Compound & System & Method & Transition-state entropy at 298 K and 1 bar (relative to the separated reactants, singlet path, step 1 of 2) [J/(mol K)] & Zero-point contribution to the transition-state enthalpy (relative to the separated reactants, singlet path, step 1 of 2) [kJ/mol] \\
\hline
the gas-phase ligand exchange Ru(dmpd)2 + AlCl3 → Ru(dmpd)Cl + Al(dmpd)Cl2 & dmpd: 2,4-dimethylpentadienyl & ωB97X-D3(BJ) & -186.2 & 3.2 \\